## Ni2ZnCu in Fm-3m, (110) surface, 4.0 Å film
DFT (PBE) results
work function: 4.7 eV

## TaWMo2(110) slab in Fm-3m, cubic, 4.5 Å thick film
DFT (PBE) results
computed band gap: 0.0 eV